Simulation summary

Q: What does B3PW91 give for HgZnSe2 (Pmc21) (on the lattice of HgCdSe2)?
A: The calculated direct band gap is 0.877 eV.

Q: What does AM05+U+SOC give for EuAgSn$_{3}$ (I4mm)?
A: The net magnetic moment μ is 1.4 Bohr magnetons per atom.